| Formula | Space group | Case | Theory | Remark | Result |
|---|---|---|---|---|---|
| Mg<sub>4</sub>Co<sub>3</sub>RhSi<sub>2</sub> (magnesium cobalt rhodium silicide) | Amm2 | - | r2SCAN | - | mean atomic volume 15 Å3/atom |
| NaLuSe<sub>2</sub> (sodium lutetium selenide) | R-3m | (11-20) face, 6.0-Å-thick slab | PBEsol | - | EA 3.1 eV |
| tetragonal rutile tin(IV) oxide | - | Ni substituting for Sn, 1/8 substitution | r2SCAN | - | unit-cell parameter a 4.713 Å; c-axis lattice parameter 3.169 Å; average distance from the dopant site to its 6 nearest neighbors 1.930 Å; relative change in mean atomic volume -3.399 % |
| Cr3Si-type Mo<sub>3</sub>Sn | - | - | rev-vdW-DF2 | - | mean density of states in a window of roughly ±0.4 eV centred on E<sub>F</sub> 0.569 states/eV per atom |
| Ca<sub>3</sub>RhZn<sub>3</sub> intermetallic | P-1 | Sr substituting for Ca (8-fold site), 1/12 substitution | EV93 | - | mean density of states in a window of roughly ±0.4 eV centred on E<sub>F</sub> 0.599 states/eV per atom |
| SrGa5 | P6/mmm | (11-20) surface, 6.8 Å film | vdW-DF2 | - | WF 3.7 eV |
| Ca<sub>2</sub>Al<sub>2</sub>Se<sub>5</sub> (calcium aluminum selenide) | P-3m1 | Zn substituting for Al, 1/8 substitution | rev-vdW-DF2 | doubtful: the moment doesn't fit the electron count, so bands are partly filled on this k-mesh | cell spin magnetic moment 0.556 Bohr magnetons; maximum site-projected spin moment 0.112 Bohr magnetons |
| Pt4CuAl3 | Fmmm | - | PBEsol | doubtful: it relaxed to a cell whose proportions differ from the given one's by over 8% | mean atomic volume 14 Å3/atom |
| La<sub>8</sub>P<sub>3</sub>Se<sub>5</sub> | R-3m | neutral Se monovacancy (site 2 of 3), pure-element reservoirs, 32-atom supercell | PBEsol | - | formation energy E<sub>f</sub> 4.7 eV |
| MnNi<sub>2</sub>Al<sub>3</sub> intermetallic | - | (110) thin film, approx. thickness 8 Å, Zn instead of the outermost Al | PBEsol | doubtful | spin polarisation of the electronic states near the Fermi level -13.72 % |
| RhPt<sub>4</sub>Cu<sub>7</sub> intermetallic | P-3m1 | - | rSCAN | - | mean density of states in a window of roughly ±0.4 eV centred on E<sub>F</sub> 0.517 states/eV per atom |
| ordered AuIn<sub>0.5</sub>Al<sub>1.5</sub> | P-4m2 | Ge substituting for In, 1/4 substitution | PBEsol | - | mean density of states in a window of roughly ±0.4 eV centred on E<sub>F</sub> 0.287 states/eV per atom |